{"formula": "orthorhombic CdPb3SSe3", "sg": "No. 71", "case": "ordered, space group Imm2, 42% unlike pairs", "xc": "MS2", "remark": "doubtful: it includes the strain energy of another functional's geometry", "ΔE relative to the Amm2 configuration [meV atom⁻¹]": 0.519}